{"formula": "substitutional Ge_(1−x)Al_x (Fd-3m, x = 3.12%, [Al] = 1.4×10²¹ cm⁻³)", "case": "periodically doped with neutral impurities, r2SCAN cell parameters from before doping, excluding SOC, CB edge read at the L point", "xc": "HSE06 on r2SCAN geometries", "remark": "this method missed its lab check; the band edge that is followed isn't the host's outermost in this method", "calculated doping-induced band gap change between the host-like band edges [eV]": -0.018}